Calculations on a (001) film of CuAg8 (t_film ≈ 11 Å, surface ∥ parent {311}_cubic, outermost Ag → Hg) with AM05 yield a calculated bandgap of 0.00 eV.

Calculations on Ti3TaSi4 (Cmc2_1) with HSE12s+SOC yield a calculated bandgap of 0.00 eV.

Calculations on a (001) film of ZrTiSi (about 7 Å thick (on the ordered crystal's own axes)) with r2SCAN meta-GGA yield a calculated bandgap of 0.00 eV.

With HSE12s, we obtain for Ca2RhF8 (C2/m) a calculated bandgap of 2.88 eV.